First-principles data

With HSE, we obtain for CuPtCe2Mg4 (#38) a theoretical E_gap of 0.0 eV.
With PBEsol+D3(BJ), we obtain for Na4KCs3Se2Te2 (#107) (remark: doubtful: it includes the strain energy of another functional's geometry) a formation energy of -1.2 eV atom⁻¹.
With HSE, we obtain for a neutral Mg monovacancy (site 2 of 3) in Sn3GaMg4Ba2 (#115) (pure-element reservoirs, 30-atom supercell) (remark: doubtful: it includes the strain energy of another functional's geometry) an E_f of 2.2 eV.
With PET-OMat-S (machine-learned potential), we obtain for a neutral P monovacancy (next to 3 Al and 1 In) in Al5InP6 (#21) (pure-element reservoirs, 24-atom supercell) an E_f of 3.2 eV.
Calculations on a neutral C-on-Si antisite (4-fold site) in GeSi4C4Sn (#8) (pure-element reservoirs, 30-atom supercell) with LDA (remark: doubtful: it includes the strain energy of another functional's geometry) yield an E_f of 4.1 eV.
Experiment gives MgSe (F-43m) a band gap of 4.0 eV (zincblende). With HSE, we obtain for zincblende magnesium selenide a theoretical E_gap of 3.6 eV.
Calculations on BaCa3Ag4Se2Te2F4 (I4mm) with HSE yield a ΔE_mix vs. P4mm Ba2Ag2SeTeF2 and P4mm Ca2Ag2SeTeF2 of 9.513 meV per atom.
With LDA, we obtain for a 2D slab of MoWO6 (#6) (2 ML) (remark: doubtful) an electron affinity (EA) of 8.3 eV.
With GGA-PBEsol, we obtain for a substitutional Ag impurity at the Ni site in Al9Cu4Ni2 (#164) (substituted fraction x = 1/6) an electronic density of states near the Fermi level (within about 0.4 eV) of 0.238 states/eV per atom.
Calculations on a 2D slab of Si2Te with MS2 yield an electron affinity (EA) of 4.2 eV.
With rVV10, we obtain for a substitutional Br impurity at the Se site (site 4 of 4) in Ga2InTeSe2 (#1) (substituted fraction x = 1/12) an energy of substitution of 0.3 eV.
With r²SCAN, we obtain for a (100) slab of Ga3NbTi4 (#139) (6.5 Å thick) an electronic density of states near the Fermi level (within about 0.2 eV) of 1.012 states/eV per atom.